a collision-limit estimate on PBE0-D3(BJ) predicts that the gas-phase reaction LaCl2(NHtBu) → LaCl2 + NHtBu (remark: not checked against measurements) has an upper bound on log10(k∞/s⁻¹) at 200 °C of -23.4, an upper bound on log10(k∞/s⁻¹) at 300 °C of -15.9 and an upper bound on log10(k∞/s⁻¹) at 400 °C of -10.7.
a collision-limit estimate on PBE0-D3(BJ) predicts that the gas-phase reaction TiCl3(NMe2) → TiCl2(NMe2) + Cl (remark: not checked against measurements) has an upper bound on log10(k∞/s⁻¹) at 200 °C of -26.8, an upper bound on log10(k∞/s⁻¹) at 300 °C of -19.2 and an upper bound on log10(k∞/s⁻¹) at 400 °C of -13.9.
a collision-limit estimate on r2SCAN-D4//PBE0-D3(BJ) gives the gas-phase reaction Hf(NMe2)(OH)3 → Hf(NMe2)(OH)2 + OH (remark: not checked against measurements) an upper bound on log10(k∞/s⁻¹) at 200 °C of -40.7, an upper bound on log10(k∞/s⁻¹) at 300 °C of -30.7 and an upper bound on log10(k∞/s⁻¹) at 400 °C of -23.7.
a collision-limit estimate on PBE0-D3(BJ) gives the gas-phase reaction W(vtms)(CO)5 → W(vtms)(CO)4 + CO (vtms: vinyltrimethylsilane) (remark: not checked against measurements) an upper bound on log10(k∞/s⁻¹) at 200 °C of 2.1, an upper bound on log10(k∞/s⁻¹) at 300 °C of 4.8 and an upper bound on log10(k∞/s⁻¹) at 400 °C of 6.7.
a collision-limit estimate on ωB97M-V//PBE0-D3(BJ) predicts that the gas-phase reaction SnCl4 → SnCl3 + Cl (remark: not checked against measurements) has an upper bound on log10(k∞/s⁻¹) at 200 °C of -20.8, an upper bound on log10(k∞/s⁻¹) at 300 °C of -14.1 and an upper bound on log10(k∞/s⁻¹) at 400 °C of -9.4.
a collision-limit estimate on ωB97M-V//PBE0-D3(BJ) gives the gas-phase reaction Co(triaz)3 → Co(triaz)2 + triaz (triaz: 1,3-diisopropyltriazenido) (remark: not checked against measurements; the functionals disagree widely; a ground state's spin is unsure) an upper bound on log10(k∞/s⁻¹) at 200 °C of 4.2, an upper bound on log10(k∞/s⁻¹) at 300 °C of 7.9 and an upper bound on log10(k∞/s⁻¹) at 400 °C of 10.5.
a collision-limit estimate on r2SCAN-D4//PBE0-D3(BJ) predicts that the gas-phase reaction SiH3(SiCl3) → SiH3 + SiCl3 (remark: not checked against measurements) has an upper bound on log10(k∞/s⁻¹) at 200 °C of -14.2, an upper bound on log10(k∞/s⁻¹) at 300 °C of -8.5 and an upper bound on log10(k∞/s⁻¹) at 400 °C of -4.5.
a collision-limit estimate on ωB97M-V//PBE0-D3(BJ) predicts that the gas-phase reaction CoCp(C2H4)(CO) → CoCp(CO) + C2H4 (remark: not checked against measurements; unsure, as CCSD(T) disagrees) has an upper bound on log10(k∞/s⁻¹) at 200 °C of 10.3, an upper bound on log10(k∞/s⁻¹) at 300 °C of 11.9 and an upper bound on log10(k∞/s⁻¹) at 400 °C of 13.0.
a collision-limit estimate on CCSD(T)//PBE0-D3(BJ) predicts that the gas-phase reaction AlMe2(NSi2H6) → AlMe2 + NSi2H6 (NSi2H6: disilylamido) (remark: not checked against measurements) has an upper bound on log10(k∞/s⁻¹) at 200 °C of -34.5, an upper bound on log10(k∞/s⁻¹) at 300 °C of -25.1 and an upper bound on log10(k∞/s⁻¹) at 400 °C of -18.5.
a collision-limit estimate on PBE0-D3(BJ) predicts that the gas-phase reaction Hf(OH)2 → Hf(OH) + OH (remark: not checked against measurements; spin-orbit coupling is treated only roughly) has an upper bound on log10(k∞/s⁻¹) at 200 °C of -42.2, an upper bound on log10(k∞/s⁻¹) at 300 °C of -31.8 and an upper bound on log10(k∞/s⁻¹) at 400 °C of -24.5.
a collision-limit estimate on ωB97M(2)//PBE0-D3(BJ) predicts that the gas-phase reaction Si(tBu)(OMe)3 → Si(OMe)3 + tBu (remark: not checked against measurements) has an upper bound on log10(k∞/s⁻¹) at 200 °C of -20.4, an upper bound on log10(k∞/s⁻¹) at 300 °C of -13.3 and an upper bound on log10(k∞/s⁻¹) at 400 °C of -8.4.
a collision-limit estimate on r2SCAN-D4//PBE0-D3(BJ) gives the gas-phase reaction TiCl3(OtBu) → TiCl2(OtBu) + Cl (remark: not checked against measurements) an upper bound on log10(k∞/s⁻¹) at 200 °C of -28.8, an upper bound on log10(k∞/s⁻¹) at 300 °C of -20.7 and an upper bound on log10(k∞/s⁻¹) at 400 °C of -15.1.
a collision-limit estimate on CCSD(T)//PBE0-D3(BJ) predicts that the gas-phase reaction HfI2 → HfI + I (remark: not checked against measurements; spin-orbit coupling is treated only roughly) has an upper bound on log10(k∞/s⁻¹) at 200 °C of -25.2, an upper bound on log10(k∞/s⁻¹) at 300 °C of -17.9 and an upper bound on log10(k∞/s⁻¹) at 400 °C of -12.7.
a collision-limit estimate on CCSD(T)//PBE0-D3(BJ) gives the gas-phase reaction BMe2(OiPr) → BMe(OiPr) + Me (remark: not checked against measurements) an upper bound on log10(k∞/s⁻¹) at 200 °C of -28.0, an upper bound on log10(k∞/s⁻¹) at 300 °C of -19.9 and an upper bound on log10(k∞/s⁻¹) at 400 °C of -14.2.
a collision-limit estimate on PBE0-D3(BJ) gives the gas-phase reaction GaHI2 → GaHI + I (remark: not checked against measurements) an upper bound on log10(k∞/s⁻¹) at 200 °C of -15.2, an upper bound on log10(k∞/s⁻¹) at 300 °C of -9.7 and an upper bound on log10(k∞/s⁻¹) at 400 °C of -5.8.
a collision-limit estimate on r2SCAN-D4//PBE0-D3(BJ) predicts that the gas-phase reaction TeH(iPr) → TeH + iPr (remark: not checked against measurements; spin-orbit coupling is treated only roughly) has an upper bound on log10(k∞/s⁻¹) at 200 °C of -2.1, an upper bound on log10(k∞/s⁻¹) at 300 °C of 1.4 and an upper bound on log10(k∞/s⁻¹) at 400 °C of 3.8.
a collision-limit estimate on r2SCAN-D4//PBE0-D3(BJ) predicts that the gas-phase reaction Ga(allyl)Cl2 → GaCl2 + allyl (remark: not checked against measurements) has an upper bound on log10(k∞/s⁻¹) at 200 °C of -5.4, an upper bound on log10(k∞/s⁻¹) at 300 °C of -1.2 and an upper bound on log10(k∞/s⁻¹) at 400 °C of 1.7.
a collision-limit estimate on r2SCAN-D4//PBE0-D3(BJ) predicts that the gas-phase reaction Al(dmamp)3 → Al(dmamp)2 + dmamp (dmamp: 1-dimethylamino-2-methyl-2-propoxo) (remark: not checked against measurements) has an upper bound on log10(k∞/s⁻¹) at 200 °C of -28.4, an upper bound on log10(k∞/s⁻¹) at 300 °C of -19.6 and an upper bound on log10(k∞/s⁻¹) at 400 °C of -13.4.
a collision-limit estimate on ωB97M(2)//PBE0-D3(BJ) gives the gas-phase reaction Sn(acac)2 → Sn(acac) + acac (acac: acetylacetonato) (remark: not checked against measurements) an upper bound on log10(k∞/s⁻¹) at 200 °C of -18.6, an upper bound on log10(k∞/s⁻¹) at 300 °C of -11.7 and an upper bound on log10(k∞/s⁻¹) at 400 °C of -6.9.
a collision-limit estimate on ωB97M-V//PBE0-D3(BJ) gives the gas-phase reaction Ba(thd)2 → Ba(thd) + thd (thd: 2,2,6,6-tetramethyl-3,5-heptanedionato) (remark: not checked against measurements) an upper bound on log10(k∞/s⁻¹) at 200 °C of -32.9, an upper bound on log10(k∞/s⁻¹) at 300 °C of -23.4 and an upper bound on log10(k∞/s⁻¹) at 400 °C of -16.7.
a collision-limit estimate on r2SCAN-D4//PBE0-D3(BJ) predicts that the gas-phase reaction AlMe2Cl(OMe2) → AlMe2Cl + Me2O (remark: not checked against measurements) has an upper bound on log10(k∞/s⁻¹) at 200 °C of 7.7, an upper bound on log10(k∞/s⁻¹) at 300 °C of 9.5 and an upper bound on log10(k∞/s⁻¹) at 400 °C of 10.8.
a collision-limit estimate on CCSD(T)//PBE0-D3(BJ) gives the gas-phase reaction SnI4 → SnI3 + I (remark: not checked against measurements) an upper bound on log10(k∞/s⁻¹) at 200 °C of -6.7, an upper bound on log10(k∞/s⁻¹) at 300 °C of -2.4 and an upper bound on log10(k∞/s⁻¹) at 400 °C of 0.6.
a collision-limit estimate on CCSD(T)//PBE0-D3(BJ) gives the gas-phase reaction Se(SiH3)2 → Se(SiH3) + SiH3 (remark: not checked against measurements) an upper bound on log10(k∞/s⁻¹) at 200 °C of -17.4, an upper bound on log10(k∞/s⁻¹) at 300 °C of -11.2 and an upper bound on log10(k∞/s⁻¹) at 400 °C of -6.8.
a collision-limit estimate on PBE0-D3(BJ) gives the gas-phase reaction GaH2Cl → GaH2 + Cl (remark: not checked against measurements) an upper bound on log10(k∞/s⁻¹) at 200 °C of -32.2, an upper bound on log10(k∞/s⁻¹) at 300 °C of -23.7 and an upper bound on log10(k∞/s⁻¹) at 400 °C of -17.8.